We ran DFT-r2SCAN on interstitially incorporated Rh in amorphous Sc2O3 (charge state +2, ground-state site in each structural model, averaged over models) (remark: this method missed its lab check; a learned potential made the glass) and found that its d_NN of Rh is 1.95 Å.
When interstitially incorporated Rh in amorphous As2Se3 (charge state -1, ground-state site in each structural model, averaged over models) is calculated with DFT-r2SCAN (remark: this method missed its lab check; a learned potential made the glass; the guest binds to a flaw of the glass in some cells), the d_NN of Rh is 2.40 Å.